bare TiN(100), surface N atom (bonded to 5 Ti, and to Zr of the adsorbate; 0.1 Å above the adsorbate-free surface's top heavy atom) beside intact adsorbed ZrCl4, coverage 0.86 per nm²
functional: r²SCAN on r²SCAN+rVV10 geometries
ground-state q_Bader(N): -1.87 e
Q_Bader of N (final state, incl. core-hole charge): -1.56 e